{"compound": "Lu2C", "space_group": "R-3m, #166", "method": "DFT (PBE)", "mass density [g/cc]": 9.67, "energy above the convex hull of competing phases [meV/atom]": -93, "cohesive energy Ec [eV per atom]": 5.75, "density of states at the Fermi energy [per eV per atom]": 0.61}
{"compound": "CsLiO", "space_group": "P4/nmm, #129", "method": "r2SCAN+rVV10", "mass density [g/cc]": 4.93, "energy above the convex hull of competing phases [meV/atom]": 17, "cohesive energy Ec [eV per atom]": 3.33}
{"compound": "KPrO2", "space_group": "R-3m, #166", "method": "r2SCAN meta-GGA", "mass density [g/cc]": 4.86, "energy above the convex hull of competing phases [meV/atom]": -118}
{"compound": "SnTaS2", "space_group": "P6_3/mmc, #194", "method": "r2SCAN+rVV10", "mass density [g/cc]": 7.28, "energy above the convex hull of competing phases [meV/atom]": -19, "cohesive energy Ec [eV per atom]": 5.46, "density of states at the Fermi energy [per eV per atom]": 0.24, "observed": "density 7.31 g/cm³ (density from cell, neutron powder diffraction)"}
{"compound": "CdThTeO6", "space_group": "P312, #149", "method": "r2SCAN+rVV10", "mass density [g/cc]": 7.49, "energy above the convex hull of competing phases [meV/atom]": 43, "cohesive energy Ec [eV per atom]": 5.24}
{"compound": "HgIn2Se4", "space_group": "P-42m, #111", "method": "r2SCAN meta-GGA", "mass density [g/cc]": 6.02, "energy above the convex hull of competing phases [meV/atom]": -24, "cohesive energy Ec [eV per atom]": 2.79, "observed": "HgIn2Se4 (defect chalcopyrite, I-4): density 6.3 g/cm³"}
{"compound": "ordered W0.25Mo1.75N3", "space_group": "C2, #5", "method": "r2SCAN meta-GGA", "mass density [g/cc]": 8.53, "cohesive energy Ec [eV per atom]": 5.73, "density of states at the Fermi energy [per eV per atom]": 0.05}
{"compound": "PbCu2SiS4", "space_group": "Pmn2_1, #31", "system": "no spin", "method": "r2SCAN+rVV10", "mass density [g/cc]": 5.04, "cohesive energy Ec [eV per atom]": 4.11, "observed": "PbCu2SiS4 (α, trigonal): density 5.0664 g/cm³ (calculated from X-ray cell)"}
{"compound": "PaON", "space_group": "P4/nmm, #129", "method": "r2SCAN meta-GGA", "mass density [g/cc]": 11.02, "energy above the convex hull of competing phases [meV/atom]": 290, "cohesive energy Ec [eV per atom]": 7.40}
{"compound": "AuSe", "space_group": "Fmmm", "method": "r2SCAN+D4", "mass density [g/cc]": 9.53, "energy above the convex hull of competing phases [meV/atom]": -65, "density of states at the Fermi energy [per eV per atom]": 0.10}
{"compound": "Ag2SnCl6", "space_group": "P-31m, #162", "method": "DFT (PBEsol)", "mass density [g/cc]": 4.32}
{"compound": "Hf3Cu4Sn4", "space_group": "C2/m, #12", "method": "r2SCAN meta-GGA", "mass density [g/cc]": 10.50, "energy above the convex hull of competing phases [meV/atom]": 68, "cohesive energy Ec [eV per atom]": 4.51, "density of states at the Fermi energy [per eV per atom]": 0.49}